DFT results

amorphous In-Zn-O with In:Zn = 2:1, O atom (bonded to 4 In; 2.93 Å from the defect) at an O vacancy holding one H (charge -1; as H on metal; the missing O was bonded to 3 In; nearest metals In at 1.7 Å, In at 2.3 Å, In at 2.5 Å, In at 3.0 Å and In at 3.0 Å); DFT (r2SCAN) (remark: not checked against measurements; a learned potential made the glass; the structure isn't a minimum in HSE06; it may ionize in a larger cell; metals trap two of the electrons, and in HSE06 such forms are almost never as stable as charge +1; without the cell's charged background, about 0.2 eV higher per unit of positive charge; with the core hole its sign may differ); initial-state O 1s core-level shift (CLS) from the mean O binding energy in the defect-free film 0.05 eV; initial-state ΔBE(O 1s) vs. the same atom without the defect -0.09 eV
amorphous In-Ga-O with In:Ga = 1:1, O atom (bonded to 3 In and 1 Ga; to 1 In and 2 Ga without the defect; 2.32 Å from the defect) at an O vacancy (charge +2; the missing O was bonded to 1 In and 2 Ga; nearest metals Ga at 2.1 Å, In at 2.3 Å, Ga at 2.4 Å, Ga at 3.0 Å and In at 3.5 Å); DFT (r2SCAN) (remark: not checked against measurements; a learned potential made the glass; without the cell's charged background, about 0.2 eV higher per unit of positive charge; with the core hole its sign may differ); initial-state O 1s core-level shift (CLS) from the mean O binding energy in the defect-free film 0.11 eV; initial-state ΔBE(O 1s) vs. the same atom without the defect 0.32 eV
a-InGaZnO (In:Ga:Zn = 3:2:1), O atom (bonded to 2 In and 1 Ga; 3.61 Å from the defect) at interstitial H (charge -1; as H on metal; nearest metals In at 1.8 Å, Ga at 1.9 Å, Ga at 2.3 Å, In at 2.6 Å and Ga at 3.7 Å); DFT (r2SCAN) (remark: not checked against measurements; a learned potential made the glass; usually not the lowest form at this charge; includes a lasting rearrangement of the glass; without the cell's charged background, about 0.2 eV higher per unit of positive charge; with the core hole its sign may differ); initial-state O 1s core-level shift (CLS) from the mean O binding energy in the defect-free film -0.16 eV; initial-state ΔBE(O 1s) vs. the same atom without the defect 0.04 eV
amorphous In-Zn-O with In:Zn = 1:2, O atom (bonded to 1 In and 3 Zn; 3.19 Å from the defect) at an O vacancy holding one H (charge +1; as H on metal; the missing O was bonded to 1 In and 3 Zn; nearest metals Zn at 1.9 Å, Zn at 2.0 Å, In at 2.3 Å, Zn at 2.6 Å and Zn at 3.4 Å); DFT (r2SCAN) (remark: not checked against measurements; a learned potential made the glass; without the cell's charged background, about 0.2 eV higher per unit of positive charge; with the core hole its sign may differ); initial-state O 1s core-level shift (CLS) from the mean O binding energy in the defect-free film 0.05 eV; initial-state ΔBE(O 1s) vs. the same atom without the defect -0.01 eV
amorphous In-Zn-O with In:Zn = 1:1, O atom (bonded to 3 In; 2.43 Å from the defect) at an O vacancy (charge +2; the missing O was bonded to 4 In; nearest metals In at 2.6 Å, In at 2.7 Å, In at 2.7 Å, In at 2.8 Å and Zn at 3.4 Å); DFT (r2SCAN) (remark: not checked against measurements; a learned potential made the glass; includes a lasting rearrangement of the glass; without the cell's charged background, about 0.2 eV higher per unit of positive charge; with the core hole its sign may differ); initial-state O 1s core-level shift (CLS) from the mean O binding energy in the defect-free film 0.27 eV; initial-state ΔBE(O 1s) vs. the same atom without the defect 0.40 eV
amorphous Ga-Zn-O with Ga:Zn = 2:1, interstitial H (charge -1); DFT (r2SCAN) (remark: not checked against measurements; a learned potential made the glass; without the cell's charged background, about 0.2 eV higher per unit of positive charge; with the core hole its sign may differ; some sites include a lasting rearrangement of the glass; most sites probably have a lower form); initial-state ΔE<sub>B</sub>(O 1s) (mean for the defect's O neighbors within 4 Å, referenced to the same atoms in the defect-free cell, averaged over 32 sites) -0.11 eV; initial-state O 1s binding energy shift (averaged over O atoms within 4 Å of the defect, relative to the same atoms in the defect-free structure, minimum of 32 sites) -0.33 eV; initial-state O 1s ⟨E<sub>B</sub>(with defect) − E<sub>B</sub>(without defect)⟩ over the same O atoms within 4 Å of the defect (maximum of 32 sites) 0.15 eV
amorphous In-Ga-O with In:Ga = 1:5, O atom (bonded to 2 In and 1 Ga; to 1 In and 2 Ga without the defect; 3.84 Å from the defect) at interstitial H (charge -1; as H on metal; nearest metals In at 1.7 Å, Ga at 2.3 Å, Ga at 2.7 Å, Ga at 2.9 Å and Ga at 3.0 Å); DFT (r2SCAN) (remark: not checked against measurements; a learned potential made the glass; usually not the lowest form at this charge; includes a lasting rearrangement of the glass; without the cell's charged background, about 0.2 eV higher per unit of positive charge; with the core hole its sign may differ); initial-state O 1s core-level shift (CLS) from the mean O binding energy in the defect-free film -0.04 eV; initial-state ΔBE(O 1s) vs. the same atom without the defect 0.43 eV
low-density non-crystalline InGaZnO<sub>4</sub> (mass density 5.24 g/cm³), O atom (neighbours Ga at 1.84 Å (which has 4 O), Zn at 1.99 Å (4 O), In at 2.11 Å (5 O), In at 2.61 Å (4 O); 3.28 Å from the defect) at an O vacancy with one H 2.6 Å away (charge -1; as H on metal; the missing O was bonded to 2 In and 2 Zn; the metals nearest to the vacant site are In at 1.6 Å, In at 2.0 Å, Zn at 2.2 Å, Zn at 2.3 Å and Ga at 3.4 Å); DFT (r2SCAN) (remark: not checked against measurements; a learned potential made the glass; metals trap two of the electrons, and in HSE06 such forms are almost never as stable as charge +1; without the cell's charged background, about 0.2 eV higher per unit of positive charge; with the core hole its sign may differ); initial-state O 1s core-level shift (CLS) from the mean O binding energy in the defect-free film -0.35 eV; initial-state ΔBE(O 1s) vs. the same atom without the defect -0.44 eV
amorphous In-Ga oxide (In:Ga = 3:1), O atom (bonded to 3 In; 3.42 Å from the defect) at an O vacancy (charge 0; the missing O was bonded to 2 In and 1 Ga; nearest metals In at 1.6 Å, Ga at 1.6 Å, In at 2.3 Å, In at 3.2 Å and Ga at 3.5 Å); DFT (r2SCAN) (remark: not checked against measurements; a learned potential made the glass; with the core hole its sign may differ); initial-state O 1s core-level shift (CLS) from the mean O binding energy in the defect-free film -0.16 eV; initial-state ΔBE(O 1s) vs. the same atom without the defect 0.02 eV
a-InGaZnO (In:Ga:Zn = 1:4:1), O atom (bonded to 2 Ga and 1 Zn; 3.79 Å from the defect) at an O vacancy (charge 0; the missing O was bonded to 3 Ga; nearest metals Ga at 1.2 Å, Ga at 1.7 Å, Ga at 3.0 Å, Zn at 3.1 Å and Ga at 3.5 Å); DFT (r2SCAN) (remark: not checked against measurements; a learned potential made the glass; with the core hole its sign may differ); initial-state O 1s core-level shift (CLS) from the mean O binding energy in the defect-free film 0.26 eV; initial-state ΔBE(O 1s) vs. the same atom without the defect -0.13 eV
amorphous Ga-Zn-O with Ga:Zn = 1:1, O atom (bonded to 1 Ga and 3 Zn; 3.04 Å from the defect) at an O vacancy (charge 0; the missing O was bonded to 1 Ga and 2 Zn; nearest metals Zn at 1.4 Å, Ga at 1.7 Å, Zn at 1.9 Å, Ga at 3.1 Å and Ga at 3.4 Å); DFT (r2SCAN) (remark: not checked against measurements; a learned potential made the glass; with the core hole its sign may differ); initial-state O 1s core-level shift (CLS) from the mean O binding energy in the defect-free film 0.26 eV; initial-state ΔBE(O 1s) vs. the same atom without the defect 0.18 eV
amorphous In-Ga-O with In:Ga = 1:2, O atom (bonded to 3 In and 1 Ga; 2.67 Å from the defect) at interstitial H (charge -1; as H on metal; nearest metals Ga at 1.7 Å, In at 1.9 Å, Ga at 3.1 Å, Ga at 3.2 Å and In at 3.2 Å); DFT (r2SCAN) (remark: not checked against measurements; a learned potential made the glass; usually not the lowest form at this charge; includes a lasting rearrangement of the glass; without the cell's charged background, about 0.2 eV higher per unit of positive charge; with the core hole its sign may differ); initial-state O 1s core-level shift (CLS) from the mean O binding energy in the defect-free film 0.33 eV; initial-state ΔBE(O 1s) vs. the same atom without the defect 0.28 eV